Calculated properties

| formula | case | functional | remark | shortest bond from adsorbate In to surface Ir [Å] | shortest bond from adsorbate In to surface O [Å] | shortest bond from adsorbate C to surface Ir [Å] | shortest bond from adsorbate C to surface O [Å] |
|---|---|---|---|---|---|---|---|
| InMe3 adsorbed on bare IrO2(110) | coverage 0.83 per nm², reacted: split into InCH3 (on Ir and O), CH3 (on O) and CH3 (on Ir), 2 In-C bonds opened | r2SCAN+rVV10 | distant slab atoms move, so it may depend on the cell's size; the thin slab distorts | 2.60 | 2.21 | 2.05 | 1.41 |